Task: estimate the SCAN result for BeSe<sub>2</sub>Zn (I-42d) (remark: doubtful: it includes the strain energy of another functional's geometry).
Answer: formation energy per atom -0.85 eV per atom

Q: What does DFT-PBEsol give for BeCdO<sub>4</sub>Zn<sub>2</sub> (I-42m)?
A: The formation energy per atom is -1.65 eV per atom.

Task: estimate the BEEF-vdW result for C<sub>3</sub>HfMo<sub>2</sub> (P-3m1).
Answer: formation energy per atom -0.27 eV per atom

Task: estimate the rVV10 result for TiHfSSe3 (P3m1).
Answer: formation energy per atom -1.27 eV per atom